When the (010) BaIn$_{2}$Te$_{2}$S$_{2}$ surface [Cccm, No. 66] (terminated by half a layer of Ba, with S beneath, from the bulk band edges) is calculated with HSE06, the electron affinity χ is 1.9 eV. We ran r2SCAN on the (100) Sc$_{4}$O$_{4}$S$_{3}$ surface [Amm2, No. 38] (terminated by half a layer of ScOS, with ScO beneath, from the bulk band edges) and found that its electron affinity χ is 3.2 eV. We ran r2SCAN on the (100) CuAu-I GaAlAs$_{2}$ surface (AlAs-terminated, with GaAs beneath, from the bulk band edges) and found that its electron affinity χ is 3.8 eV. We ran r²SCAN+U on the (01-12) surface of ilmenite NiTiO3 [R-3] (ending in O over O and NiTi, from the bulk band edges) and found that its electron affinity χ is 3.3 eV.